DFT results

We ran r²SCAN+rVV10 on intermetallic Nb2Co2InBi [I-42d] and found that its calculated Eg is 0.93 eV.